ωB97M-V/SMD//B3LYP-D4 predicts that the aqueous cleavage of the Hf-O bond of HfF3-OSi(OH)3 (a cluster model of a silicate of Hf) by water (3 further explicit waters, in pure water, hydrolysis) (remark: this method missed its lab check; includes the metal's uptake of water; the metal may hold too few waters; forms with a further bridge, which can be much lower, were left out) has a free energy of the pre-reaction complex with respect to the isolated reactants at 25 °C of -91.3 kJ/mol and a Gibbs free energy change from the separated reactants to the product complex at 25 °C of -65.1 kJ/mol. B2GP-PLYP-D3(BJ)//ωB97X-D3(BJ) gives gaseous CrCl4 (name: chromium tetrachloride) (remark: not checked against measurements) an electron affinity (vertical) of 2.96 eV and an adiabatic electron affinity of 3.69 eV.